Calculated properties

crystal  symmetry  functional  E$_{f}$ [eV per atom]
CrCoB$_{8}$  P2$_{1}$2$_{1}$2  r²SCAN  -0.13
MgV$_{3}$O$_{4}$  Pmmm  r²SCAN+U  -2.35